Y2GeHfO7 (Cm) by MACE-MPA-0 (machine-learned potential) → bulk elastic modulus 110 GPa